Calculated properties

When rhombohedral Ga₇Sb₃As₄ in R3m, rhombohedral is calculated with MACE-MPA-0 (machine-learned potential), the energy of formation is -0.2 eV/atom. When tetragonal Sc₂Tl₂As₂O in I4/mmm, tetragonal is calculated with r2SCAN+rVV10, the energy of formation is -1.4 eV/atom. We ran r²SCAN on orthorhombic ZrSiC₂ in Pmc2₁, orthorhombic and found that its energy of formation is -0.3 eV/atom. We ran HSE on orthorhombic MnPtCo₂ in Pmmm, orthorhombic (remark: doubtful: it includes the strain energy of another functional's geometry) and found that its energy of formation is 0.1 eV/atom. We ran GGA-PBEsol on Ga5Al3N4As4 in R3m and found that its energy of formation is -0.2 eV/atom. When In6P2AsSb3 in P3m1 is calculated with GGA-PBEsol, the energy of formation is -0.1 eV/atom. We ran PET-OMat-S (machine-learned potential) on CrFe in Pmma and found that its energy of formation is 0.1 eV/atom. When Na2ScTiO4 in P2/m is calculated with GGA-PBEsol, the energy of formation is -2.7 eV/atom. When Pd7Pb in Fm-3m is calculated with PET-OMat-S (machine-learned potential), the energy of formation is -0.1 eV/atom. When monoclinic AuNaO₂ in C2/m, monoclinic is calculated with r²SCAN, the energy of formation is -0.9 eV/atom. When Y4GaScN6 in C2/m is calculated with GGA-PBEsol, the energy of formation is -1.5 eV/atom. We ran GGA-PBEsol on Pt7GeSi6 in P4/mmm and found that its energy of formation is -0.3 eV/atom. When orthorhombic BiIrTe in Pmn2₁, orthorhombic is calculated with optB88-vdW, the energy of formation is -0.1 eV/atom. When orthorhombic ZnPt in Pmmn, orthorhombic is calculated with SCAN+rVV10, the energy of formation is -0.5 eV/atom. When rhombohedral SnAl₂MgO₆ in R3, rhombohedral is calculated with HSE, the energy of formation is -2.6 eV/atom. When monoclinic AgPd₂Sr₂ in C2/c, monoclinic is calculated with MACE-MPA-0 (machine-learned potential), the energy of formation is -0.5 eV/atom.